Simulation summary

According to ωB97M-V//r2SCAN+rVV10, the ligand transfer F* + Hhfac → hfac* + HF, which hands hfac to a top Si atom (originally bonded to 3 N and 1 F) on β-Si3N4(0001) with 6.0 F and 6.0 NH per nm² (1.50 nm² cell) (remark: r2SCAN+rVV10 missed its lab check on barriers) has an activation barrier (from the adsorbed state) of 2.23 eV, a transition-state energy (relative to the separated reactants) of 1.59 eV, a reverse barrier (from the adsorbed products) of 1.31 eV and an overall barrier (largest rise from any state to a later one, desorption included) of 2.23 eV.
At the r2SCAN on HSE06 geometries level, a pair made of substitutional Ta on the Hf site and substitutional Al on the Zr site in ZrHfO4 (space group No. 7) (polar orthorhombic phase, Hf and Zr in alternate (001) planes, charge -1, spin 1/2, about C1 symmetry, nucleus: O with 2 Zr at 2.10 to 2.22 Å, 1 Ta at 2.16 Å and 1 Hf at 2.25 Å, 2.16 Å from the atom with the most spin) (remark: in a test radical the isotropic part was over 25% off the all-electron value) shows an isotropic ¹⁷O hyperfine coupling a of -3.71 MHz and an axial ¹⁷O hyperfine coupling b (A∥ = a + 2b) of -4.37 MHz.
At the LAK on r2SCAN geometries level, an O atom (bonded to 3 Ga; 3.08 Å from the defect) (the lower in coupling of 2 such) at interstitial H (charge -1; as a hydroxyl; nearest metals Ga at 2.4 Å, Ga at 2.6 Å, Ga at 2.6 Å, Ga at 2.7 Å and Ga at 2.8 Å) in amorphous Ga2O3 (remark: such values missed their lab check; a learned potential made the glass; metals trap two of the electrons; includes a lasting rearrangement of the glass) shows a quadrupole coupling C_Q of ¹⁷O of 3.79 MHz.
At the r2SCAN molecular dynamics level, the In knock-on in GaInAs2 (CuAu-ordered zinc-blende lattice, recoiling atom coordinated by 4 As, 144-atom supercell at 0 K, launched along [-0.48 -0.73 1] (14° from the nearest bonded neighbour), 0.6 Å impact parameter on the As atom 2.5 Å ahead, one trajectory, recoil energy 10.9 eV) shows a closest Ga-In approach in the cell of 2.52 Å and a closest In-In approach in the cell of 3.59 Å.
According to HISS, substitutional nitrogen (N_O) with additional fluorine near the a-HfO2/a-In2O3 heterointerface (2.3 Å from interface 1 on the amorphous In2O3 side) (remark: one site in one model; the glass itself may hold the carrier; includes a wider rearrangement of the stack; the same calculation in HSE06 missed its lab check) has a transition level above valence band of amorphous In2O3 (+4/+3) of 2.06 eV.
According to r2SCAN+rVV10, a surface Hf atom (bonded to 6 O, and to F of the adsorbate; 1.0 Å below the adsorbate-free surface's top heavy atom) beside reacted SiF4 (split into F3Si (on Hf and O) and F (on Hf)) on clean m-HfO2(001) (0.95 nm⁻² coverage) (remark: the surface is metastable, as it has a lower form; other products may be lower) has a shortest bond length Hf-O of 2.01 Å, a longest bond length Hf-O of 2.63 Å and a bond length Hf-F (to the adsorbate) of 2.23 Å.
According to ωB97M-V/SMD//B3LYP-D4, the first transition state in the aqueous cleavage of the Si-O bond of Si(OH)3-OSi(OH)2F (a cluster model of SiO2) by water (3 further explicit waters, in pure water, associative path; at this point: Si-O forms) has a Si-O Wiberg bond order (bond to the leaving group) of 0.68, an intrinsic atomic orbital charge on the central Si of 1.91 e, an intrinsic atomic orbital charge on the leaving O of -1.02 e and a Si-O Wiberg bond order (forming bond) of 0.23.
At the ωB97M-V/SMD//B3LYP-D4 level, the reaction of HF with Si(OH)F2–OSiH3 (model compound for SiO2) that cleaves the Si–O linkage in aqueous solution (no explicit water beyond the model, etchant concentration 1 mol·L⁻¹, associative mechanism) (remark: this method missed its lab check) shows an electronic energy of the product complex relative to the separated reactants of -34.0 kJ/mol.